Calculated properties

Y5ZrP6 (space group C2/m, No. 12) by r²SCAN -> E_form -1.8 eV atom⁻¹
Ba2BeNpS5 (space group Cmc21, No. 36) by r2SCAN+rVV10 -> E_form -2.0 eV atom⁻¹
YPdAs2 (space group P4/nmm, No. 129) by r²SCAN -> E_form -1.0 eV atom⁻¹
La4AuIn3 (space group P4/mmm, No. 123) by r²SCAN -> E_form -0.7 eV atom⁻¹
Ba2UCmO6 (space group Fm-3m, No. 225) by r2SCAN+U -> E_form -3.5 eV atom⁻¹
U(PO4)F2 (space group Pmmn) by r2SCAN+rVV10 -> E_form -3.1 eV atom⁻¹
SrMgAl (space group Imma, No. 74) by r²SCAN -> E_form -0.2 eV atom⁻¹
Ac2MnO2Se2 (space group P-4m2) by r²SCAN -> E_form -2.7 eV atom⁻¹
PbIn2PaCl8 (space group P2/m, No. 10) by r2SCAN+rVV10 -> E_form -1.6 eV atom⁻¹
Ba2Mg2Sb2O (space group P63/mmc, No. 194) by r2SCAN+rVV10 -> E_form -1.6 eV atom⁻¹
SbOBr (space group C2/m, No. 12) by r2SCAN+rVV10 -> E_form -1.0 eV atom⁻¹
Ba2MgGa (space group Cmcm, No. 63) by r²SCAN -> E_form -0.3 eV atom⁻¹